crystal, symmetry, case, functional, remark, result, lab value
Ga1 O3 Sc1, No. 8, -, SevenNet-l3i5 (machine-learned potential), -, formation energy -2.61 eV/atom, -
NbAs, I41md, "(110) surface, 7.3 Å film", DFT-PBEsol, -, average distance from each atom to its closest neighbor 2.531 Å; z_max − z_min of the slab's atomic positions 6.334 Å; minimum nearest-neighbour distance 2.458 Å, -
cadmium metastannate (CdSnO₃), No. 12, "substitutional nitrogen on the oxygen site (NO) (next to 3 Cd and 1 Sn), N doping level: 5.56%", DFT (LDA), -, total spin magnetic moment of the cell 1 Bohr magnetons; maximum local spin moment 0.686 Bohr magnetons, -
B2 IrAl, No. 221, "(110)-oriented surface, 4.2 Å thick", DFT (r2SCAN), -, work function Φ 5.05 eV, -
B2 iron monoaluminide, -, "(110)-oriented surface, 6.0 Å thick", PW91, -, work function Φ 4.70 eV, -
rock-salt silver chloride, -, "(001)-oriented surface, 14.0 Å thick", DFT-PBE, -, surface energy 0.13 J m⁻², -
Nb1 S8 Ta1 V2, No. 71, -, DFT-PBEsol, -, computed bandgap energy 0.00 eV, -
beta′-CuZn, -, "(110)-oriented surface, 10.5 Å thick", DFT (LDA), -, D(E) averaged from about 0.2 eV below to about 0.2 eV above E_F 0.304 states/eV per atom, -
YIn3As2Br6, Fmmm, -, DFT-PBEsol, -, average volume per atom 29.6 Å³/atom, -
Cu2 O2 Sr1, No. 70, "substitutional nitrogen on the oxygen site (NO), 1 out of 12", PBE+U, -, computed max. energy gap near E_F 1.562 eV; computed energy separation between the highest filled and lowest empty states 0.119 eV, undoped Cu2 O2 Sr1 (I41/amd): band gap 3.3 eV (298 K)
VMnP, P4/nmm, "(100) surface, 3.5 Å film", DFT-PBE, -, net magnetization 0.96 μB per atom, -
Al1 O4 Sc1 Zn1, No. 160, "neutral zinc self-interstitial (Znᵢ), vs. pure elements, 28 atoms/cell", DFT-PBEsol, -, defect formation enthalpy ΔH_f 4.79 eV, -
ordered BeSe₀.₅S₀.₅, No. 115, -, DFT (r2SCAN), -, average volume per atom 15.8 Å³/atom, -
Ag2 Al3 Co2, No. 8, "(010)-oriented surface, 5.7 Å thick", DFT-PBE, -, work function Φ 4.11 eV, -
Ir1 Li1, No. 187, "(112̄0)-oriented surface, 6.6 Å thick", DFT-PBEsol, -, surface energy 2.15 J m⁻², -
Mg3 S2 Se1, No. 156, -, DFT (r2SCAN), -, a 4.062 Å; cell length c 9.963 Å, -
Ga1 In3 S1 Se3, No. 8, "2D sheet, 2 layers thick", PET-OMat-S+D3(BJ) (machine-learned potential), -, cleaving energy 0.31 J m⁻², -
Al3 Cu1, No. 221, "(111)-oriented surface, 11.4 Å thick", DFT-PBEsol, doubtful, D(E) averaged from about 0.2 eV below to about 0.2 eV above E_F 0.389 states/eV per atom, -
hexagonal close-packed zirconium, -, "neutral zirconium self-interstitial (Zrᵢ), simulation box of 36 atoms", DFT-PBEsol, -, D(E) averaged from about 0.4 eV below to about 0.4 eV above E_F 1.093 states/eV per atom, -
Zn2SeS, P3m1, "Fe substituting for Zn (next to 3 S and 1 Se), 1 in 16", DFT-PBEsol, -, total spin magnetic moment of the cell 4 Bohr magnetons; maximum local spin moment 3.106 Bohr magnetons, -
ordered AlP₀.₅As₀.₅, No. 160, "(112̄0)-oriented surface, 9.9 Å thick", DFT-PBEsol, -, surface energy 0.89 J m⁻², -
KRb3NiHgO4, Amm2, -, SevenNet-l3i5 (machine-learned potential), -, B_0 26 GPa, -
cubic Laves phase LuAl2, Fd-3m, "neutral Lu vacancy, 24-atom cell", DFT (r2SCAN), -, D(E) averaged from about 0.4 eV below to about 0.4 eV above E_F 0.400 states/eV per atom, -
Ba3SrTa2O9, P-3m1, -, PW91, -, formation energy -3.10 eV/atom, -